First-principles data

Compound & Space group & Case & Method & Remark & Result \\
\hline
HgCdSeTe & P3m1 & - & PBEsol & - & lattice constant a 4.462 Å; lattice constant c 7.304 Å \\
In$_2$ZnS$_4$ & - & Bi$_{Zn}$ defect in a sheet, under +1.2% of biaxial strain in its plane, 1 in 4 & PBE+D3 & - & calculated gap between filled and empty levels 0.000 eV \\
AlZrHf & Ima2 & - & LDA & - & lattice constant a 5.190 Å; lattice constant b 6.721 Å; lattice constant c 6.726 Å \\
ordered In$_{0.5}$Al$_{0.5}$N & - & (11-20) slab, about 8 Å thick (on the ordered crystal's own axes), with Y for the outermost In & PBEsol & - & electron affinity 2.22 eV \\
ordered Ga$_{0.4}$In$_{0.6}$As & Cm & Ge$_{In}$ defect (site 3 of 3), 1 in 9 & PET-OMAD-S (machine-learned potential) & - & substitution energy 0.50 eV \\
In$_6$As$_5$Sb & Cm & - & PET-OMAD-S (machine-learned potential) & without LO-TO splitting & highest zone-center phonon 221 cm-1 \\
ZrHf$_3$La$_4$O$_{14}$ & R-3m & - & r2SCAN & - & longitudinal speed of sound in a polycrystal 6.329 km/s; transverse speed of sound in a polycrystal 3.538 km/s; elastic Debye temperature 483.7 K \\
rutile GeO2 & P42/mnm & (001) surface, 5.8 Å film & HSE06@PBE & - & electron affinity 5.29 eV \\